First-principles data

Calculations on a (0001) film of CoCu4 (about 10 Å thick ({111} on the underlying cubic axes)) with HSE06 yield a DOS within ~0.2 eV of E_F of 0.281 states/eV per atom, a spin polarization around the Fermi energy of -15.90 % and a maximum site-projected spin moment of 2.040 μB.
Calculations on the (001) surface of ScVO3 (space group Pnma) (10.0 Å film) with r²SCAN yield a magnetization M of 0.40 μ_B/atom.